First-principles data

At the hybrid DFT (HSE06) level, CaCd7O8 (P-6m2, No. 187) shows a calculated E_gap with SO coupling of 1.34 eV, a mass density of 6.42 g/cm3 and an E_hull (compound itself excluded from the hull) of 19 meV per atom.
According to DFT (r2SCAN), CaCu7O12 (Im-3, No. 204) has a mass density of 5.99 g/cm3, an E_hull (compound itself excluded from the hull) of 59 meV per atom, a crystal binding energy relative to isolated atoms of 4.03 eV/atom and a Fermi-level density of states of 0.41 per eV per atom.